| crystal | space group | case | theory | surface energy [J m⁻²] |
|---|---|---|---|---|
| (10-1)-oriented monoclinic Cr(BF4)2 surface | C2/c, #15 | top layer F, then F and B | r2SCAN+U | 0.13 |